Simulation summary

formula	symmetry	functional	remark	elastic stiffness coefficient c11 [GPa]	elastic stiffness coefficient c12 [GPa]	elastic stiffness coefficient c13 [GPa]	elastic stiffness coefficient c33 [GPa]	elastic stiffness coefficient c44 [GPa]
tin aluminum selenide (SnAlSe)	No. 129	HSE06	doubtful: the cell is unstable against strain in DFT	66.18	77.63	24.29	69.88	-4.56
ordered PbSn₀.₅Ge₀.₅P₂	No. 82	PBEsol	doubtful: the cell is unstable against strain in DFT	111.4	60.14	35.17	33.98	14.71
WTaCu₂ intermetallic	No. 187	EAM (force field)	doubtful: the cell is unstable against strain in DFT	110.6	220.0	59.90	221.5	28.71
zirconium tantalum vanadium germanide (ZrTaV₂Ge₂)	No. 99	PET-OMAD-S (machine-learned potential)	-	193.2	196.4	101.0	315.9	81.19